Calculated properties

## amorphous ternary oxide containing indium and gallium in a mole ratio of 1 to 2, O atom (bonded to 1 In and 2 Ga; 3.36 Å from the defect) (the higher in shift of 2 such) at an O vacancy (charge 0; the missing O was bonded to 1 In and 2 Ga; nearest metals Ga at 1.6 Å, Ga at 1.7 Å, In at 2.2 Å, In at 3.3 Å and Ga at 3.5 Å)
DFT (r2SCAN) results
remark: not checked against measurements; a learned potential made the glass; with the core hole its sign may differ
initial-state O 1s core-level binding energy shift relative to the O average in the defect-free film: 0.01 eV
initial-state ΔBE(O 1s) vs. the same atom without the defect: -0.11 eV

## dissociation of Mo(acac)2* into Mo(acac)* and acac* on the Mo(110) surface, acac: acetylacetonate
harmonic transition-state theory on RPBE//rev-vdW-DF2 results
remark: only an estimate, as no saddle converged
log10(k1/s⁻¹), forward step, T = 200 °C: -2.6
log10(k1/s⁻¹), forward step, T = 300 °C: 0.2
log10(k1/s⁻¹), forward step, T = 400 °C: 2.2
log10 of the reverse reaction rate per site in s⁻¹ at unit coverages and 300 °C: -2.7